Calculated properties

When the reaction O-SiHCl2* + N2O → O-SiCl2(OH)* + N2 (oxidant's insertion; following O-H* + SiHCl3 → O-SiHCl2* + HCl; the grafted Si is bonded to one O of the surface) on low-cristobalite SiO₂(101) carrying 4.9 single (Q³) SiOH groups per 100 Å² (periodic cell with a 1.63 nm² cross section) is calculated with transition-state theory on HSE06-D3(BJ)//r²SCAN+rVV10 (remark: not checked against measurements), the lg(r/s⁻¹) per vacant site for reaction from the gas phase at 100 °C and 1 Torr is -22.4, the lg(r/s⁻¹) per vacant site for reaction from the gas phase at 200 °C and 1 Torr is -17.0, the lg(r/s⁻¹) per vacant site for reaction from the gas phase at 300 °C and 1 Torr is -13.4, the lg(r/s⁻¹) per vacant site for reaction from the gas phase at 400 °C and 1 Torr is -10.9, the log_10 k(100 °C) for barrier crossing by the adsorbed reactant (k in s⁻¹) is -16.1 and the log_10 k(200 °C) for barrier crossing by the adsorbed reactant (k in s⁻¹) is -10.1. When a substitutional Ta impurity at the Al site (Ta_Al) in wurtzite aluminum nitride (charge -1, spin 3/2, about Cs symmetry, nucleus: Al with 4 N at 1.85 to 1.92 Å, 2.93 Å from the atom with the most spin, mean of 2 alike) is calculated with r²SCAN on HSE06 geometries (remark: sensitive to the k-mesh; the isotropic part lacks core polarization), the ²⁷Al Fermi contact coupling A_iso is 7.86 MHz and the ²⁷Al dipolar hyperfine coupling b (A_∥ = a_iso + 2b) is -0.35 MHz. When W substituting for Hf at the I2 intrinsic stacking fault on (0001) in hafnium (Hf) in P6₃/mmc is calculated with r2SCAN (remark: this method missed its lab check; a lower structure may be missing), the Δγ per 1% of sites (dilute random solution estimate) is -16.1 mJ/m². We ran r²SCAN+rVV10 on a nonpolar o-phase (Pbcn) ZrO₂ (011) film with 12 layers of metal ions and vacuum on both sides (Miller indices referred to a 5.0 × 5.6 × 5.2 Å cell, clean surface) (remark: this method missed its lab check; the Pbcn crystal isn't quite a minimum; it may have no barrier to the lower form; only metastable) and found that its deviation of the cation interplanar spacing d_1,2 from its bulk value (planes indexed from the surface, averaged over the two film surfaces) is -5.7 %, its deviation of the cation interplanar spacing d_2,3 from its bulk value (planes indexed from the surface, averaged over the two film surfaces) is -2.7 %, its deviation of the cation interplanar spacing d_3,4 from its bulk value (planes indexed from the surface, averaged over the two film surfaces) is 3.7 %, its deviation of the cation interplanar spacing d_4,5 from its bulk value (planes indexed from the surface, averaged over the two film surfaces) is -0.6 %, its deviation of the cation interplanar spacing d_5,6 from its bulk value (planes indexed from the surface, averaged over the two film surfaces) is -0.9 % and its deviation of the cation interplanar spacing d_6,7 from its bulk value (planes indexed from the surface, averaged over the two film surfaces) is 1.3 %. We ran rev-vdW-DF2//r²SCAN+rVV10 on the etch step PF3(g) → F (on 1 Ga) + PF2 (on 1 Ga and 1 N), with the surface's Ga-N formed, and Ga-N parted (PF3 breaking its P-F bond) on bare (101̄0) surface of GaN (periodic slab with a lateral area of 0.99 nm²) (remark: not checked against measurements; the path starts from an adduct; the saddle covers only a later part of the step; the saddle covers only part of the step) and found that its reverse barrier height is 1.30 eV. When Be migration by the vacancy mechanism in TiSi in Pnma (on Si's site, paired with a vacancy of Si, axes b < c < a, rich limits set by the pure elements or spontaneous vacancies, ignoring other compounds) is calculated with RPBE on r²SCAN geometries (remark: the same calculation in r2SCAN missed its lab check; diffusion in real samples may be far faster), the Ti-rich activation energy for diffusion via equilibrium vacancies is 3.71 eV and the Si-rich activation energy for diffusion via equilibrium vacancies is 5.19 eV. We ran ωB97M-V/SMD//B3LYP-D4 on the first intermediate of NH₃-assisted hydrolysis of the Si-N bond of the SiCN cluster model Si(CH₂SiH₃)(OH)₂-NHSiH₃ in aqueous solution (3 further explicit waters, etchant at 1 mol/L, associative path; at this point: adduct) and found that its Wiberg bond order (WBO) of the silicon–nitrogen bond to the leaving group is 0.71, its charge of the central Si in Knizia's intrinsic atomic orbital scheme is 1.71 e and its IAO atomic charge on the departing N atom is -1.16 e. We ran HSE06-D3(BJ)//r²SCAN+rVV10 on the reaction H2S(g) → SH* + H* (dissociative adsorption) at neighbouring atoms of two dimers in one row (bare Si and bare Si) on otherwise H-covered Si(001)-2×1 (2.36 nm² cell) (remark: not checked against measurements) and found that its ΔE_ads before reaction (negative if bound) is -0.27 eV and its reaction energy relative to the separated reactants is -2.89 eV. When an ordered monolayer of the aminosilane C10H16F9NSi (O-H* + R-SiMe2(NMe2) → O-SiMe2R* + HNMe2, R = 1H,1H,2H,2H-perfluorohexyl) on OH-covered (0001) face of α-Al₂O₃ bearing 15.3 bridging OH groups per square nanometre (molecular coverage 2.56 nm⁻², 2 per periodic cell) is calculated with rev-vdW-DF2 (remark: this kind of calculation missed its lab check), the monolayer thickness (top atom of the uncoated surface to top atom of the molecules, excluding H) is 8.9 angstrom. When the aqueous cleavage of the Ge-O bond of Ge(OGeH3)2(OH)-OGeH3 (a cluster model of GeO2) by F⁻ (3 further explicit waters, etchant at 1 mol/L, an alternative to the lowest path found, associative path) is calculated with LC-ωPBE-D3(BJ)/SMD//B3LYP-D4 (remark: this method missed its lab check), the largest free energy barrier at 25 °C measured from the reactants or any preceding minimum is 84.2 kJ/mol. We ran r2SCAN on a native C interstitial paired with a substitutional B impurity at the Si site (Cᵢ–B_Si) in 4H-silicon carbide (lowest formation energy configuration for each q) (remark: its two charges lie on unlike sites or axes; not checked against measurements) and found that its acceptor ionization energy (0/-) is 2.33 eV, its dε(0/-1)/dP, referenced to the VBM is -5 meV/GPa and its pressure dependence of the (0/-1) level depth below E_C, d(E_C − E_T)/dP is 7 meV/GPa. We ran HSE06 on r²SCAN geometries on an In atom (bonded to 6 O; 3.64 Å from the defect) at interstitial H (charge -1; as H on metal; nearest metals In at 1.8 Å, Ga at 2.9 Å, Ga at 3.0 Å, Ga at 3.2 Å and Ga at 3.3 Å) in amorphous oxide of In and Ga in the atomic ratio 1:1 (remark: such values missed their lab check, which had only other elements; a learned potential made the glass; usually not the lowest form at this charge) and found that its ¹¹⁵In quadrupole coupling C_Q (eQV_zz/h) is 191 MHz. We ran rev-vdW-DF2 on the fragmentation of adsorbed Al(CH₃)₂Cl₂ into Al(CH₃)Cl₂ and CH₃ adspecies on Al-terminated NiAl(100) (remark: this method puts whole depositions too far uphill) and found that its reaction energy with each species adsorbed separately is -1.01 eV. We ran r²SCAN on r²SCAN+rVV10 geometries on the reaction Si-H + CH3OH → Si-OCH3 + H2 of one molecule with one Si-H bond in silicon (amorphous, hydrogenated, 10 at.% H, cell formula H₁₂Si₁₀₈) (for a typical Si–H bond of 1.5 Å, d(Si–H) = 1.50 Å and d(Si–Si) = 2.38, 2.39, 2.41 Å at the attacked Si, departing H coordinated to 1 Si) (remark: barely checked against measurements; a learned potential made the glass; some cells of the glass have a lower form; probably about 0.2 eV too low, to judge by coupled cluster on molecules) and found that its transition-state energy relative to the gas-phase molecule and pristine glass is 2.68 eV. We ran r²SCAN+rVV10//rev-vdW-DF2 on the reaction Al(CH3)2Cl* → Al(CH3)Cl* + CH3* on Al-terminated Al3Ti(110) precovered with 8.6 Br per nm² (1.4 nm² cell) (remark: the same calculation in rev-vdW-DF2 missed its lab check on clean surfaces' barriers; the surface itself rearranges; the layer rearranges into a lower form than its reference; the layer has a lower arrangement that the search missed; counts from the reactant's rearranged layer; the top may be too high, as its layer is in a higher form than the reactant's; may include a further rebuilding of the surface; a lower path, on which other bonds change too, may exist; only an estimate, as no saddle converged) and found that its E_a from the adsorbed reactant is 4.20 eV. We ran HSE06 ΔSCF on r²SCAN+rVV10 geometries on an I atom (in H2ISi; bonded to Si) of reacted SiH2I2 (split into FH2ISi (with F from the slab, with no bond to the surface) and I (on Zn)) on fluorinated wurtzite-phase ZnO(101̄0) carrying 11.9 F/nm² (at a coverage of 0.75/nm²) (remark: not checked against measurements; the surface is metastable, as it has a lower form; other products may be lower) and found that its I 3d5/2 binding energy minus that of I bonded to Si in gaseous SiH₂I₂ is -0.26 eV. We ran r²SCAN+rVV10 on atomic silicon at the coherent boundary between (111)-oriented Cu and two-layer h-BN (substituting at the most open Cu lattice site, areal density one solute per 0.66 nm², 1:1 cell matching, rotation angle 0°, BN in-plane strains of 0.7% and 0.7%) (remark: not checked against measurements; an idealized interface, with no sites tried inside the BN) and found that its dopant or impurity segregation energy, bulk Cu substitutional site as zero (negative if trapped) is -0.41 eV. We ran a collision-limit estimate on ωB97M-V//PBE0-D3(BJ) on the gas-phase reaction TiBr(OMe)3 → Ti(OMe)3 + Br (remark: not checked against measurements; unsure, as CCSD(T) disagrees) and found that its log10 of the upper limit to the high-pressure-limit rate constant (s⁻¹) at 200 °C is -18.8, its log10 of the upper limit to the high-pressure-limit rate constant (s⁻¹) at 300 °C is -12.4 and its log10 of the upper limit to the high-pressure-limit rate constant (s⁻¹) at 400 °C is -8.0. We ran r2SCAN on a Ga atom (neighbours O at 1.82, 1.85, 1.85 and 1.90 Å; nearest metal Zn at 2.89 Å; 4.85 Å from the defect) at an O vacancy with one H 3.0 Å away (charge 0; as H on metal; the missing O was bonded to 2 In and 2 Zn; the metals nearest to the vacant site are In at 1.8 Å, Zn at 2.1 Å, Zn at 2.1 Å, Zn at 2.5 Å and Zn at 3.4 Å) in amorphous In-Ga-Zn-O (In:Ga:Zn = 2:1:3) (remark: a learned potential made the glass; the structure isn't a minimum in HSE06; this form is never the stable one in HSE06) and found that its s-projected atomic spin population (PAW sphere) is 0.003 electrons, its spin-up minus spin-down p occupancy of the atom's PAW sphere is 0.002 electrons and its l = 2 spin population in the atom's PAW augmentation sphere is 0.001 electrons. When an ordered monolayer of the phosphonic acid C8H19O3P (R-PO(OH)2 → RPO3H* + ½ H2, R = octyl) on bare β-Mo₂N(001) (molecular coverage 3.69 nm⁻², 2 per periodic cell) is calculated with rev-vdW-DF2 (remark: not checked against measurements; r2SCAN+rVV10's magnetism here may be an artefact; the uncoated surface has a lower, rebuilt form; protons moved, so the layer isn't quite the equation's product), the monolayer formation energy per molecule from the uncoated substrate and the vapor (negative values favorable) is -3.76 eV and the SAM formation energy per area vs the unfunctionalized surface and gas-phase precursor (favorable when negative) is -13.9 eV/nm². We ran LAK on r²SCAN geometries on an O atom (bonded to 3 In; 3.21 Å from the defect) at interstitial H (charge -1; as H on metal; nearest metals Zn at 1.7 Å, In at 1.8 Å, Zn at 2.8 Å, Ga at 3.1 Å and In at 3.2 Å) in amorphous In-Ga-Zn-O (In:Ga:Zn = 3:1:1) (remark: such values missed their lab check; a learned potential made the glass; usually not the lowest form at this charge) and found that its ¹⁷O QCC (C_Q) is 4.89 MHz. When a shorted capacitor of polar (Pca21) Hf0.5Zr0.5O2 (001) between Mo(110) electrodes (8 cation planes thick, ordered alloy, bcc Mo strained to fit the film, abrupt single-domain model, polarization counted from cubic fluorite, with Mg in place of all the outermost cations and 1 O removed for each outermost cation at its top interface, at the bottom electrode) is calculated with r²SCAN+rVV10 (remark: this method missed its lab check; includes any change in the interface's bonding), the switching-induced shift of the electron injection barrier (P away from minus toward the electrode) is 0.30 eV and the effective screening length λ_eff is 0.026 angstrom. We ran LAK on r²SCAN geometries on a Ga atom (neighbours O at 1.83, 1.94, 1.94, 1.95 and 2.07 Å; nearest metal Ga at 3.16 Å; 5.96 Å from the defect) at an O vacancy holding one H (charge 0; as H on metal; the missing O was bonded to 3 Ga; nearest metals Ga at 1.5 Å, Ga at 2.9 Å, Ga at 3.1 Å, Ga at 3.2 Å and Ga at 3.3 Å) in amorphous oxide of Ga and Zn in the atomic ratio 5:1 (remark: a learned potential made the glass; this form is never the stable one in HSE06) and found that its s-projected atomic spin population (PAW sphere) is 0.004 electrons, its spin-up minus spin-down p occupancy of the atom's PAW sphere is 0.004 electrons and its l = 2 spin population in the atom's PAW augmentation sphere is 0.002 electrons. When Nb migration by the interstitial mechanism in Ni3Si in Pm-3m is calculated with r2SCAN (remark: not checked against measurements; a lower, disordered structure isn't counted), the migration barrier in all three dimensions is 2.01 eV and the formation energy of the highest transition state for Nb migration, referenced to bulk Nb is 6.29 eV. We ran PBEsol on r²SCAN geometries on an extra Pt atom in amorphous Ti38B25N37 (relaxed from the largest voids, mean over sites) (remark: the same calculation in r2SCAN missed its lab check; a learned potential made the glass; other atoms move most in some hops; some hops don't start from their lowest state; single hops understate the barrier to diffusion) and found that its min E_m (single hop) is 1.26 eV and its solution energy at the saddle point of the lowest-barrier hop, relative to bulk Pt is 1.65 eV. When a surface Pt atom (bonded to 9 Pt, and to Al of the adsorbate; 0.1 Å above the adsorbate-free surface's top heavy atom; one of 2 alike) beside the adsorbed product of the step AlMe2(OiPr) → AlMe(OiPr)* + Me* on adsorbate-free Pt(111) (at a coverage of 0.94/nm²) is calculated with r²SCAN on r²SCAN+rVV10 geometries (remark: the program warned about the relaxation's electronic state; the product may have lower forms), the Pt Bader charge (ground state) is -0.46 e and the final-state partial charge on Pt from Bader analysis, including the charge of the core hole is -0.34 e. We ran optB88-vdW//rev-vdW-DF2 on the reaction Ir(C2H4)2(Cp)* → Ir(C2H4)2* + (Cp)* on Ir(211) precovered with 7.7 CO per nm² (1.82 nm² cell) (remark: the same calculation in rev-vdW-DF2 missed its lab check on clean surfaces' barriers; the barrier may be too high, as the path starts above the reactants' lowest state; the clean surface was searched harder than the layer; DFT didn't follow the whole path; it binds differently on the clean surface) and found that its transition-state destabilisation relative to the clean surface, both energies referenced to the gas (positive = less stable) is 5.63 eV. When the elementary step CCCHCC* → CCHCC* + C* on RuAl(110) with mixed Al/Ru termination is calculated with harmonic transition-state theory on rev-vdW-DF2 (remark: this method missed its lab check on barriers), the log10 of the forward rate constant in s⁻¹ at 200 °C is -3.7, the log10 of the forward rate constant in s⁻¹ at 300 °C is -0.7, the log10 of the forward rate constant in s⁻¹ at 400 °C is 1.4 and the log10 of the site-normalized backward rate constant in s⁻¹ at unit coverages, 300 °C is -4.1. We ran LC-ωPBE-D3(BJ)/SMD//B3LYP-D4 on the reaction SiF₃(SiH₃) + S(O)₂(OH)(OOH) → SiF₃(OSiH₃) + H₂SO₄ in aqueous solution (in pure water, 1 M undissociated molecules, continuum solvation only) (remark: checked against only a few measurements) and found that its G(products) − G(reactants) at 25 °C is -548.9 kJ/mol. When an O atom (of a hydroxyl; neighbours Ga at 2.00 Å (which has 4 O), In at 2.28 Å (5 O), Zn at 2.37 Å (5 O); H at 0.974 Å; 0.97 Å from the defect) at interstitial H (charge +1; as a hydroxyl; nearest metals Ga at 2.4 Å, Zn at 2.8 Å, In at 2.8 Å, In at 3.4 Å and In at 3.5 Å) in amorphous In-Ga-Zn-O (In:Ga:Zn = 2:3:1) is calculated with r²SCAN with half a core hole (remark: such values missed their lab check; a learned potential made the glass), the ΔE_onset (O K-edge XAS, relative to the same atom without the defect) is 2.48 eV and the O K-edge XAS spectral centroid relative to that of the same atom in the absence of the defect is 1.08 eV. When the gas-phase dissociative ionization e⁻ + ScH(NMe2)2 → Sc(NMe2)2⁺ + H + 2 e⁻ is calculated with B2GP-PLYP-D3(BJ)//ωB97X-D3(BJ) (remark: not checked against measurements), the thermodynamic threshold (T = 0 K) is 8.43 eV. We ran r²SCAN+rVV10//rev-vdW-DF2 on the reaction Mo(CH2CHCH2)Cp(CO)2* → Mo(cyclo[CCHCHCHCH])(CH2CHCH2)(CO)2* + H* on Mo(110) precovered with 4.6 NH per nm² (1.75 nm² cell) (remark: the same calculation in rev-vdW-DF2 missed its lab check on clean surfaces' barriers; the barrier may be too high, as the path starts above the reactants' lowest state) and found that its E_a from the adsorbed reactant is 1.61 eV, its apparent activation barrier, referenced to the gas-phase reactant is -3.64 eV and its transition-state destabilisation relative to the clean surface, both energies referenced to the gas (positive = less stable) is 1.01 eV.